At the r²SCAN+D3(BJ) level, Nb2ZrTiS4Se4 in C2/m shows a mass density of 4.967 g/cm³, an average nearest-neighbor distance of 2.508 Å, an a of 12.07 Å, a lattice parameter b of 6.999 Å, a unit cell dimension c of 8.500 Å and a cell angle beta (conventional cell) of 134.3 deg.